Cu4HfTe4 in I-42m was studied in HSEsol, where its magnetic moment per atom equals 0.00 μB per atom.
Within r2SCAN+rVV10, V2Mo2O11 in R-3m is found to have a density of 3.80 g/cm^3, a decomposition energy (negative if stable) of 117 meV/atom and a cohesive energy per atom of 5.72 eV/atom.